| Formula | Space group | Method | Formation energy [eV/atom] |
|---|---|---|---|
| CsK2MgBr5 | Immm | r2SCAN+rVV10 | -1.91 |